First-principles data

[GGA-PBEsol] GB diffusion of C in fcc Ir, Σ9 (114)[1-10] symmetric tilt boundary (remark: the same calculation in r2SCAN missed its lab check): segregation energy from its most stable site in bulk Ir (negative if bound) = -1.74 eV